Calculated properties

crystal & space group & system & functional & remark & result \\
\hline
a-In–Ga–Zn–O with cation ratio In:Ga:Zn = 1:1:4 & - & O atom (bonded to 1 Ga and 3 Zn at 1.86 to 2.05 Å), defect-free, quenched sample 5 & r²SCAN & such values missed their lab check; a learned potential made the glass & ¹⁷O quadrupolar coupling constant C_Q -2.41 MHz; η$_Q$ 0.36 \\
pristine Ir(111) & - & ordered monolayer of the phosphonic acid C10H6F17O3P (R-PO(OH)2 → RPO3H* + ½ H2, R = 1H,1H,2H,2H-perfluorodecyl) & optB88-vdW on rev-vdW-DF2 geometries & not checked against measurements; a thicker slab probably binds a little more strongly; a small difference, which magnifies errors & ΔE per added molecule (2.24 → 2.62 molecules/nm², ΔE < 0 favorable) -2.9 eV; ΔE per added molecule (2.62 → 3.14 molecules/nm², ΔE < 0 favorable) -4.0 eV \\
gaseous WO2H2 & - & name: dihydridodioxotungsten & binary-encounter-Bethe (BEB) theory on Hartree-Fock orbitals with an ωB97M-V threshold & not checked against measurements & electron-impact TICS at 12 eV 0.00776 Å² \\
CF$_2$ on the Si(100)-(2×1):Br surface, one Br on every dimer atom & - & coverage 0.85 per nm², reacted: its C on 2 Si, inserted into a surface bond, and in the surface 1 Si-Si bond opened & rev-vdW-DF2//r2SCAN+rVV10 & not checked against measurements; other products may be lower & reactive adsorption energy relative to the gas-phase molecule (negative = exothermic) -1.55 eV \\
α-cristobalite SiO2(101) with 4.9 single silanols per nm² & - & band of the Hf-O stretch of OH bonded to Hf (mixed with the bend of OH bonded to Hf; one mode per cell) at the reacting site after the step Hf-O-H* + SiMe3(NMe2) → Hf-O-SiMe3* + HNMe2 (earlier: HfCl4 binds at O-H and loses Cl as HCl, then H2O replaces the grafted group's Cl with OH, releasing HCl (three times)), 1.6 nm² cell & r2SCAN+rVV10 & the product may have lower forms & average length of the bonds undergoing the stretching vibration 1.984 angstrom; Cartesian force constant of the bonded pair projected onto the bond axis 18.0 eV/Å²; relative contribution of the named vibration to the band 68 % \\
monoclinic hafnium(IV) oxide & P2$_1$/c & In-S pair (In$_\text{Hf}$–S$_\text{O}$), in its lowest form at each charge & HSE06 & not checked against measurements & defect relaxation volume in charge state +1 at E$_F$ = E$_{VBM}$ 9.5 Å^3; relaxation volume in charge state +1 with the Fermi level at the conduction band minimum 9.5 Å^3; linear strain dependence of the formation energy under in-plane biaxial tension on (001), defect charge +1, Fermi level pinned at the valence band edge -217 meV/%; formation energy strain slope, uniaxial tension ∥ [100], q = +1, E$_F$ − E$_{VBM}$ = 0 -52 meV/% \\
cubic BN (F-43m) containing 1.3×10²¹ cm⁻³ substitutional O on N sites (1.56% site fraction) & - & periodic array of neutral dopants, at the undoped r2SCAN lattice, no spin-orbit coupling & TASK on r2SCAN geometries & not checked against measurements & doping-induced shift of the lowest level of the split conduction band edge -0.418 eV; fraction of conduction-band-edge spectral weight in the lowest of the split levels 31 %; change in energy on doping of the second-lowest level arising from the conduction band edge splitting 0.036 eV; spectral weight (split conduction band edge, 2nd-lowest level) 67 % \\
wurtzite indium mononitride & - & Ti dopant on an In site (Ti$_\text{In}$), charge +1, no free-carrier scattering, 1e20 defects/cm³, averaged over directions & r2SCAN + T-matrix and Boltzmann transport & this method missed its lab check on dopants that give free carriers; the defect's scattering is probably a little low & LTC at 300 K with a 20 nm boundary MFP 9.93 W/m·K; LTC at 300 K with a 100 nm boundary MFP 21.9 W/m·K; LTC at 300 K with a 1000 nm boundary MFP 42.8 W/m·K \\
amorphous InZnO_x (In/Zn = 5/1) & - & In atom (bonded to 5 O at 2.05 to 2.28 Å), defect-free, quenched sample 5 & HSE06 on r2SCAN geometries & such values missed their lab check, which had only other elements; a learned potential made the glass & ¹¹⁵In C_Q -328 MHz \\
initially bare W(110), then modified (added F: 4.7 per nm²) & - & recoil ejection of W from the surface, kick along the outward normal to the W atom, which has 10 W-W and 1 W-F bonds to the surface and lies 1.59 Å below the highest atom, 0.85 nm² cell at 0 K, one trajectory after a recoil of 11.67 eV & r2SCAN molecular dynamics & - & rise in potential energy 157.01 fs into the simulation 9.35 eV; rise in potential energy 199.51 fs into the simulation 9.57 eV; rise in potential energy 245.27 fs into the simulation 9.62 eV \\
gas-phase protolysis Hf(N(CH3)2)3Cp + HCOOH → Hf(N(CH3)2)3(HCOO) + CpH & - & - & ωB97X-D3(BJ) & - & activation entropy at 298 K and 1 bar relative to the separated reactants on the singlet surface -182.6 J/(mol K); ΔZPE‡ (singlet, relative to separated reactants) -12.3 kJ mol⁻¹ \\
interstitial H near the interface of SiO$_2$ on the polar faces of GaN & - & 1.5 Å into the amorphous SiO2 from interface 1, the Ga face, (0001), of GaN against SiO2, bonded to 1 O at charge +1, bonded to 1 Ga at charge -1 & HISS & one site in one model; a metastable level in HSE06; the H stays a proton, with its electrons on the stack's own atoms; the same calculation in HSE06 missed its lab check & Fermi level position above the GaN VBM where the stable charge state changes between +1 and 0 3.45 eV; Fermi level position above the GaN VBM where the stable charge state changes between 0 and -1 2.50 eV \\
amorphous In-Zn oxide (In:Zn = 1:5) & - & Zn atom (bonded to 4 O; 3.78 Å from the defect) at an O vacancy with one H 2.6 Å away (charge +1; as H on metal; the missing O was bonded to 1 In and 3 Zn; the metals nearest to the vacant site are Zn at 2.4 Å, Zn at 2.6 Å, Zn at 2.7 Å, In at 2.9 Å and Zn at 3.1 Å) & r²SCAN & such values missed their lab check; a learned potential made the glass; includes a lasting rearrangement of the glass; the sign means little, as η is near 1 & zinc-67 quadrupolar coupling C_Q -26.0 MHz; η$_Q$ 0.97 \\
clean 4H-SiC(11$\bar{2}$0) surface & - & surface Si atom (bonded to 3 C, and to N of the adsorbate; level with the adsorbate-free surface's top heavy atom; one of 3 alike) beside intact adsorbed Hf(NMe2)4, coverage 0.93 per nm² & r2SCAN ΔSCF on r2SCAN+rVV10 geometries & its lab check passed, but had no case like this; partly dissociated, with a bond stretched by over 18% & Si 2p3/2 binding energy (referenced to the vacuum level of the adsorbate-free surface, calibrated to one measured line) 105.69 eV; Si 2p3/2 CLS relative to the substrate component 0.16 eV; Si 2p3/2 core-level shift excluding final-state screening, relative to the same line of the substrate 0.02 eV; final-state contribution to the Si 2p3/2 core-level shift relative to the substrate peak 0.14 eV \\
AlClF$_2$* → AlClF* + F* on the Al-terminated NiAl(100) surface & - & - & optB88-vdW//rev-vdW-DF2 & this method puts whole depositions too far uphill & energy change of the surface reaction, each species adsorbed on its own 0.09 eV \\
intermediate of the gas-phase ligand exchange Ni(acac)2 + SiCl4 → Ni(acac)Cl + SiCl3OC(CH3)(CHC(CH3)(O)) & - & triplet, with both the old and the new bonds; acac: acetylacetonate & ωB97X-D3(BJ) & - & scissile Ni–O bond distance 2.20 angstrom; MBO(Ni–O) for the bond broken during the reaction 0.14; scissile Si–Cl bond distance 2.34 angstrom; MBO(Si–Cl) for the bond broken during the reaction 0.69; separation of the nickel and chlorine atoms between which the reaction forms a bond 2.32 angstrom; nickel-chlorine bond order from Mayer analysis for the bond that the reaction forms 0.53 \\